First-principles data

LaMg$_2$Sr (Fm$\bar{3}$m); PBEsol; lowest zone-center optical phonon frequency (negative if imaginary) 107.5 cm^-1